At the r²SCAN+D3(BJ) level, an O_S center in MgCdZn2S4 (I-42m) (1 in 20) shows a ΔE_sub of -0.86 eV.

At the PBEsol level, PbGeO4 (Pnc2) shows a polycrystalline transverse sound velocity of 2.184 km s⁻¹ and an elastic Debye temperature θ_D of 326.5 K.

At the HSE06 level, Sr3CaIrO6 (R-3c) (remark: doubtful: the cell's symmetry or starting geometry may have kept it from a lower structure) shows a calculated max. energy gap near E_F of 2.590 eV and a calculated HOMO-LUMO gap of 0.997 eV.

When As2Te3 (C2/m) is measured, the formation enthalpy is -37.7 kJ/mol (monoclinic, 298.15 K). At the r²SCAN+D3(BJ) level, α-As2Te3 (C2/m) shows a formation enthalpy of 0.00 eV atom⁻¹.

According to r²SCAN+D3(BJ), a Ti_Pt (q = 0) center (site 1 of 2) in TiSnPt2Se8 (P3m1) (36-atom cell) has a mean outward relaxation of the nearest neighbours around the defect of 0.062 Å and a greatest distance moved by any host atom of 0.097 Å.

According to HISS, a Ti_In (q = 0) center in Ti6InBi (Amm2) (32-atom cell) has a near-Fermi-level density of states (DOS, window half-width ≈ 0.4 eV) of 0.728 states/eV per atom.

At the HSE06 level, Li substituting for Sn in RhSn2 (I4/mcm) (1 in 16) shows a near-Fermi-level density of states (DOS, window half-width ≈ 0.4 eV) of 0.329 states/eV per atom.

According to optB86b-vdW, WPdSi (Pnma) has a calculated bandgap of 0.00 eV.